When the (100) surface plane of FPSrZn (P4/nmm, #129) (film 8.1 angstroms in thickness) is calculated with PBE0@PBE, the VBM depth below vacuum is 4.8 eV.

When a two-dimensional crystal of α-zirconium nitride iodide (Pmmn, #59) (2-layer-thick film) is calculated with PBE0@PBE, the VBM depth below vacuum is 6.8 eV.

When a two-dimensional crystal of HfSSe (Cm, #8) (2-layer-thick film) is calculated with DFT-r2SCAN, the VBM depth below vacuum is 6.0 eV.

When the (010) surface plane of Au₂GeK₂Se₄ (Fddd, #70) (film 7.0 angstroms in thickness) is calculated with DFT-PBE, the VBM depth below vacuum is 5.1 eV.

When the (0001) surface plane of indium gallium oxide (InGaO₃) (R3̄, #148) (film 14.3 angstroms in thickness) is calculated with PBE+D3(BJ), the VBM depth below vacuum is 6.2 eV.

We ran DFT-HSE06 on the (110) surface plane of indium antimonide (film 11.4 angstroms in thickness) and found that its VBM depth below vacuum is 4.9 eV. Experimentally, it has an ionisation energy of 4.77 eV (single crystal, (110) face, photoelectric threshold).

When the (001) surface plane of GeSi₂ (C2/c, #15) (H-terminated 6.5 Å slab) is calculated with AM05, the VBM depth below vacuum is 4.5 eV.

When the (010) surface plane of SSn₂Te (Cm, #8) (film 8.5 angstroms in thickness) is calculated with HSE06@PBE, the VBM depth below vacuum is 4.7 eV.

We ran DFT-HSE06 on the (110) surface plane of yttrium lutetium nitride (YLuN₂) (P4/mmm, #123) (film 9.5 angstroms in thickness) and found that its VBM depth below vacuum is 3.7 eV.

We ran DFT-r2SCAN on the (112̄0) surface plane of As₂Ga₂InSb (P3m1, #156) (film 8.5 angstroms in thickness) and found that its VBM depth below vacuum is 5.0 eV.

When the (112̄0) surface plane of indium gallium aluminum nitride (InGaAlN₃) (P3m1, #156) (film 6.5 angstroms in thickness) is calculated with vdW-DF2, the VBM depth below vacuum is 5.7 eV.

When the (112̄0) surface plane of silver gallium aluminum oxide (Ag₂GaAlO₄) (P3̄m1, #164) (film 4.5 angstroms in thickness) is calculated with DFT-PBE, the VBM depth below vacuum is 5.4 eV.